Simulation summary

| crystal | symmetry | theory | result |
|---|---|---|---|
| iridium trifluoride (IrF3) | R-3c | DFT-r2SCAN | mh* (ab plane) 2.8 mₑ; effective mass of holes in the c direction 2.4 mₑ |
| sodium gadolinium fluoride (NaGdF4) | I4_1/amd | DFT-r2SCAN | mh* (ab plane) 4.4 mₑ; effective mass of holes in the c direction 3.1 mₑ |
| Cs2Cu2AuI6 | C2/m | r2SCAN+rVV10 | mh* (∥ b) 1.3 mₑ; hole effective mass perpendicular to the ab plane 2.6 mₑ; mh* (∥ a) 18 mₑ |
| triclinic bikitaite (Li2Al2Si4O11(OH)2·H2O) | - | DFT-r2SCAN | mh* (25° from a*) 29 mₑ |
| CoPaO4 (cobalt protactinium oxide) | P4/nbm | r2SCAN+U | mh* (ab plane) 3.2 mₑ; effective mass of holes in the c direction 3.4 mₑ |
| KCmSiSe4 | P2_1 | r2SCAN+rVV10 | mh* (∥ b) 0.56 mₑ; valence-band hole effective mass at an angle of 20° to a 10 mₑ; effective mass of holes at an angle of 5° to [101] 20 mₑ |
| C2H5Cl | P2_1/c | r2SCAN+rVV10 | valence-band hole effective mass at an angle of 3° to a 2.1 mₑ; effective hole mass along a direction tilted 3° from the normal to the a–b plane 8.2 mₑ; mh* (∥ b) 10 mₑ |
| HfP2Se6 | Fdd2 | r2SCAN+rVV10 | effective mass of holes in the c direction 1.0 mₑ; mh* (∥ a) 3.3 mₑ; mh* (∥ b) 3.3 mₑ |
| Rb2ZnI4 | P21/m | r2SCAN+rVV10 | mh* (∥ b) 0.33 mₑ; valence-band hole effective mass at an angle of 7° to a 5.0 mₑ; effective hole mass along a direction tilted 7° from the normal to the a–b plane 31 mₑ |
| Tl3Mn2SnCl9 (thallium manganese tin chloride) | P-3m1 | r2SCAN+U+rVV10 | mh* (ab plane) 1.3 mₑ; effective mass of holes in the c direction 5.9 mₑ |
| NaInF3 (sodium indium fluoride) | C2/m | DFT-r2SCAN | mh* (∥ b) 1.3 mₑ |
| SrCoF6 | R-3 | r2SCAN+U | mh* (ab plane) 5.0 mₑ; effective mass of holes in the c direction 13 mₑ |